DFT results

We ran HSE06+D3(BJ) on V_N+H near the h-BN/1L-MoS2 interface (1.8 Å into the h-BN from interface 1) (remark: one site in one model; includes a wider rearrangement of the stack; its depth differs with its charge; not checked against measurements) and found that its binding energy (positive if bound) relative to interstitial H 3.6 Å into the h-BN (Fermi level at mid-gap of monolayer MoS2) is 0.33 eV and its binding energy (positive if bound) relative to interstitial H 3.6 Å into the h-BN (Fermi level at the CBM of monolayer MoS2) is 2.45 eV.